At the DFT-r2SCAN level, a (100)-oriented surface of CsTiSeS2 (space group P-1, No. 2) (16.1 Å thick) shows an ionization potential (IP) of 5.22 eV. According to r²SCAN+D3(BJ), a two-dimensional structure of RhNi3Se8 (space group P-3m1, No. 164) (1-layer-thick film) has an E_form of -0.23 eV/atom. According to DFT-PBEsol, a (100)-oriented surface of CaPd2GeSi (space group I4mm, No. 107) (4.2 Å thick) has a computed electronic band gap of 0.00 eV. According to HSE12s+SOC, Rh_W in tungsten diphosphide (WP2) (space group Cmc21, No. 36) (1 out of 12) has an electronic DOS in a window of about ±0.4 eV centered on the Fermi energy of 0.117 states/eV per atom. According to r²SCAN+D3(BJ), a sheet of InTe (space group R-3m) (3 layers) has an ionization potential (IP) of 5.11 eV. According to vdW-DF-cx, a (101)-oriented surface of cadmium telluride (CdTe) (space group P42/mnm, No. 136) (11.9 Å thick) has a computed electronic band gap of 1.55 eV. Measurements on bulk CdTe (F-43m) find a band gap of 1.5 eV (bulk). According to PET-OMAD-S (machine-learned potential), Cd_Mg in CaMg4Pd2 (space group P42/mnm, No. 136) (1 out of 16) has a ΔE_sub of -0.12 eV. According to DFT-HSE06, Cd_Al (site 1 of 3) in Sr2MgIn3Al4 (space group P-4m2, No. 115) (1 out of 16) has a ΔE_sub of -0.26 eV. At the DFT-HSE06 level, Rh3Cu5 (space group R-3m) shows an electronic DOS in a window of about ±0.4 eV centered on the Fermi energy of 0.593 states/eV per atom. At the vdW-DF-cx level, neutral Mn_Tl in Tl2CdMnF6 (space group Fm-3m, No. 225) (30-atom simulation cell, with respect to the elemental phases) shows an E_form of 2.71 eV. At the DFT-r2SCAN level, Au_Pd (site 1 of 2) in La8PtPd5 (space group I-4, No. 82) (1 out of 10) shows an a-axis lattice constant of 9.220 Å, a unit-cell parameter c of 9.171 Å, an avg. dopant–NN distance (4 neighbors) of 3.029 Å and a per-atom volume change ΔV/V0 of 0.585 %. According to DFT-HSE06, As_Pt in A15 Mo3Pt (space group Pm-3n, No. 223) (1 out of 8) has an electronic DOS in a window of about ±0.4 eV centered on the Fermi energy of 0.703 states/eV per atom. According to DFT-r2SCAN, HfNiSi3 (space group Cmmm, No. 65) has a volume per atom of 14.7 Å^3/atom. According to DFT-r2SCAN, neutral Ti_Ir in Ti3Ir2Ge3 (space group P-62m, No. 189) (24-atom simulation cell, with respect to the elemental phases) has an E_form of 1.89 eV. According to rVV10, TaWS2Te2 (space group P3m1, No. 156) (remark: doubtful: the average over energy may be far from the value at the Fermi level itself, and can even change the other way) has an electronic DOS in a window of about ±0.4 eV centered on the Fermi energy of 0.515 states/eV per atom. According to DFT-PBEsol, In_Al in TiCu3Al2 (space group P63/mmc, No. 194) (1 out of 12) has a ΔE_sub of 0.82 eV. At the DFT-PBEsol level, a (110)-oriented surface of TiPdZn2 (space group F-43m, No. 216) (4.3 Å thick) shows a work function Φ of 4.50 eV. At the DFT-r2SCAN level, Al2TaNbO8 (space group C2) shows an a-axis lattice constant of 6.323 Å, a b of 10.10 Å and a unit-cell parameter c of 4.698 Å. At the HSE03 level, InBPSb (space group P3m1, No. 156) shows a volume per atom of 21.7 Å^3/atom. At the DFT-HSE06 level, a (010)-oriented surface of Sc5TiAs6 (space group C2/m, No. 12) (17.0 Å thick) shows a work function Φ of 3.67 eV. At the r²SCAN+SOC level, RaAs3 (space group C2/m, No. 12) shows an electronic DOS in a window of about ±0.4 eV centered on the Fermi energy of 0.093 states/eV per atom. According to DFT-PBEsol, U3Cu4Ge4 (space group C2/m, No. 12) has an electronic DOS in a window of about ±0.4 eV centered on the Fermi energy of 1.597 states/eV per atom, a spin polarization near EF of 75.21 % and a largest on-site spin moment of 1.992 μ_B. At the TASK level, C substituting for N (site 2 of 4) in In2GaAl3N6 (space group R3) (1 in 24) shows a total spin moment per cell of 1 μ_B and a largest on-site spin moment of 0.314 μ_B. According to HISS, a (001) film of Mg6Pt5Ag (about 14 Å thick ({101} on the underlying tetragonal axes), with Cd for the outermost Mg) has an electronic DOS in a window of about ±0.2 eV centered on the Fermi energy of 0.233 states/eV per atom. According to DFT-r2SCAN, neutral F_i in Ba3Nb2TiO9 (space group P-3m1, No. 164) (simulation box of 30 atoms) has an electronic DOS in a window of about ±0.4 eV centered on the Fermi energy of 0.214 states/eV per atom. According to N12, the (001) surface of Pt4Cu5Ge (space group P-1) (11.5 Å film) (remark: doubtful: it includes the strain energy of another functional's geometry) has a surface energy γ of 1.84 J/m². At the HSE12 level, a (100)-oriented surface of Ag4Al5 (space group P-1, No. 2) (8.1 Å thick) shows a work function Φ of 4.09 eV. According to r²SCAN+rVV10, NiCu2Al4 (space group I4/mmm, No. 139) has an electronic DOS in a window of about ±0.4 eV centered on the Fermi energy of 0.230 states/eV per atom. According to DFT-PBEsol, a neutral Al vacancy in Ti3Ir2NiInAl2 (space group Amm2) (27-atom cell, from the pure elements) has an E_form of 3.20 eV. According to DFT-PBEsol, ZrIrP (space group Pnma, No. 62) has a volume per atom of 15.1 Å^3/atom. According to DFT-PBEsol, Ga2AlP3 (space group P3m1, No. 156) has an a-axis lattice constant of 3.853 Å and a unit-cell parameter c of 18.87 Å. At the PET-OMat-S (machine-learned potential) level, neutral Ti_Ga in Ti3Ga (space group Pm-3n, No. 223) (32-atom host supercell, Ti-rich regime) shows an E_form of 0.49 eV.